Compound & Space group & System & Method & Formation energy [eV/atom] \\
\hline
orthorhombic HgCrO4 & Pnma & - & r2SCAN meta-GGA & -1.30 \\
SrTi3O7 & P21/m & - & r2SCAN meta-GGA & -3.33 \\
hexagonal Zn2Mo3O8 & P63mc & - & r2SCAN+U+rVV10 & -1.86 \\
cubic HfTa3C4 & Pm-3m & - & r2SCAN meta-GGA & -0.80 \\
monoclinic Ba35GdGe15SiO4 & Pm & - & r2SCAN meta-GGA & -0.91 \\
monoclinic PbGe7O16 & C2 & ISPIN = 1 & HSE06 hybrid DFT & -1.52 \\
monoclinic PbPoO3 & P21/c & - & r2SCAN meta-GGA & -1.11 \\
trigonal Fe7GaAl4 & P-3m1 & - & r2SCAN meta-GGA & -0.17 \\